{"compound": "tungsten trioxide", "space_group": "P2_1/c, monoclinic", "system": "fluorine interstitial (F_i)", "method": "DD-RSH-CAM", "remark": "the guest may have taken a host atom's site", "minimum F–W interatomic distance in charge state +3 [Å]": 2.05}